Simulation summary

According to PET-OMAD-S (machine-learned potential), the (010) facet of orthorhombic Hg3Zn2SeTe4 (space group Imm2) (8.9 Å thin film) has a surface energy of 0.21 J/m². According to HSE06, the (010) facet of monoclinic CsHgFCl2 (space group P2_1/m) (9.0 Å thin film) (remark: doubtful: the cells may differ in a second way, such as a distortion that only some of them made, so their differences needn't come from the stated change) has a calculated smallest direct gap of 4.149 eV. According to LAK, a neutral missing S atom in monoclinic MgPbSSe (space group P2/m) (32 atoms per supercell, pure elements as reference) (remark: doubtful: it includes the strain energy of another functional's geometry) has a formation energy of 2.53 eV. According to r²SCAN, the (101) facet of tetragonal MgZr2As2 (space group P4/mbm) (12.8 Å thin film) has a surface energy of 1.57 J/m². At the LDA level, the (100) facet of tetragonal HfMoN (space group P4/nmm) (9.5 Å thin film) shows a calculated band gap of 0.00 eV. According to r²SCAN, rhombohedral InAl6Sb7 (space group R3m) has a calculated widest gap near the Fermi level of 1.171 eV and a calculated gap between filled and empty levels of 1.171 eV. At the r²SCAN+rVV10 level, Pb incorporated on the Ga sublattice in monoclinic Ag2Ga2S3Te (space group C2) (1/8 substitution) (remark: doubtful: it includes the strain energy of another functional's geometry) shows a substitution energy of 1.75 eV. At the r²SCAN+D3(BJ) level, a nanosheet of trigonal TaFeTe2 (space group P3m1) (2 ML) shows a net magnetic moment of 0.25 μB per atom. At the r²SCAN level, the (11-20) surface of Sn2GeSe3 (space group P3m1) (8.2 Å film) shows an ionization potential of 4.81 eV. According to LDA, a sheet of TiSnSe4 (space group C2/m) (2 layers) has a density of states within about 0.2 eV of the Fermi level of 0.265 states/eV per atom. According to HSE06, Nb incorporated on the La sublattice in rhombohedral LaAlO3 (1/8 substitution) (remark: doubtful: it includes the strain energy of another functional's geometry) has a substitution energy of 6.15 eV. According to r²SCAN+rVV10, orthorhombic TaV2WTe8 (space group Imm2) has a density of states within about 0.4 eV of the Fermi level of 0.412 states/eV per atom, a spin polarisation near the Fermi level of 20.79 % and a largest spin moment on one atom of 1.311 μB.